Crystal	Space group	Theory	Remark	Net moment [μB per atom]
perovskite NaO3Sb	-	r2SCAN meta-GGA	-	0.00
FNbO2	Amm2, #38	r2SCAN+rVV10	-	0.00
Co13Sc2Zr3	P3m1, #156	DFT-LDA	the magnetic order is undecided	0.00
monoclinic AlNbO4	-	r2SCAN+rVV10	-	0.00
HgSr3	Pnma, #62	GGA-PBE	-	0.00
FeB-type TiSi	Pnma	r2SCAN meta-GGA	-	0.00
O4TaTl3	P2_1, #4	HSE06 hybrid DFT	-	0.00
FeGeRuTi	F-43m, #216	r2SCAN meta-GGA	-	0.00
Cr2FeKSe4	R-3m, #166	r2SCAN meta-GGA	-	0.38
Ge4NaRu	I4/mcm, #140	r2SCAN meta-GGA	-	0.00
half-Heusler PtSbSc	F-43m, #216	GGA-PBE	-	0.00
BiHgK	P4/nmm, #129	r2SCAN+rVV10	-	0.00
Ag2O3	Fdd2, #43	r2SCAN+rVV10	-	0.00
Na2Pb3Pt	Cmcm, #63	r2SCAN meta-GGA	-	0.00
NiSnY	Pnma, #62	GGA-PBE	-	0.00
Cs2AgTaS4	P-1	r2SCAN+rVV10	-	0.00
BaGe2Mg4	P4_2/mnm, #136	GGA-PBE	-	0.00
CsGaSnTe4	I-4, #82	r2SCAN+rVV10	-	0.00
LuScPt2	Cmcm	GGA-PBE	-	0.00
ILaS	P6_3mc, #186	r2SCAN+D4	-	0.00
Co3LuNi2	P6/mmm, #191	r2SCAN meta-GGA	-	0.97
K7Mn7O18Sb3	P-1, #2	r2SCAN+U	-	0.00
Cd2(OH)4·3H2O	C2, #5	r2SCAN+D3	-	0.00
Ba2PbTiO6	Amm2	r2SCANh	-	0.00